Simulation summary

When Ti4CuInC2 (P-6m2) is calculated with PET-OMAD-S (machine-learned potential), the V/N is 13.6 Å³ per atom.
We ran PET-OMat-S (machine-learned potential) on La3FeNiAu2 (Cm) (remark: not the ground state) and found that its E_form is -0.50 eV/atom.
When Ti2RuAl (Immm) is calculated with MS2, the V/N is 15.2 Å³ per atom.
When K2MgSnS4 (I-42m) is calculated with r2SCAN+D3(BJ)-ATM, the V/N is 24.5 Å³ per atom.
We ran DFT (PBEsol) on Mn3Pt2 (P4/mmm) (ε = +2% along [100], all other strain components zero) (remark: not the ground state; doubtful; without LO-TO splitting) and found that its top zone-centre optical mode is 255 1/cm.
When TiRuGa (Imma) is calculated with PET-OMat-S (machine-learned potential), the V/N is 15.5 Å³ per atom.
When MgScNi4 (F-43m) is calculated with DFT (PBEsol), the E_form is -0.43 eV/atom.
When ordered Rb0.5K0.5TlCl2 (P2/m) is calculated with HSE06 hybrid DFT, the V/N is 34.6 Å³ per atom.
When ordered Al0.25In0.25Ga0.5Sb0.75As0.25 (Cm) is calculated with HSE06 hybrid DFT, the average distance from the Sb site to its 4 nearest neighbors is 2.698 Å.
When Cs2MoOCl5 (I4mm) is calculated with SCAN0, the largest atomic spin magnetic moment is 0.918 μB.
We ran PBEsol+D3(BJ) on CsClF6 (R-3) and found that its average high-frequency dielectric constant is 2.424, its long-wavelength refractive index n_∞ averaged over polarisation directions is 1.557 and its double refraction (n_e − n_o) is 0.021.
We ran r2SCAN meta-GGA on Ga3N2As (P3m1) (-1% (10-10) biaxial strain) and found that its softest optical mode frequency at q = 0 (negative if unstable) is 44.89 1/cm.
When Li2SrSiO4 (I-42m) is calculated with MS2, the computed energy band gap is 5.59 eV.
We ran HSE06 hybrid DFT on W2OF8 (C2/m) and found that its computed energy band gap is 1.06 eV.
When CrMo2Ru6Si3 (Immm) is calculated with DFT (PBEsol), the E_form is -0.23 eV/atom.
We ran WC on VWIr2 (Cmmm) and found that its density of electronic states g(E) within roughly 0.2 eV on either side of the Fermi level is 0.797 states/eV per atom and its Fermi-surface average of v_F is 4.774 10⁵ m/s.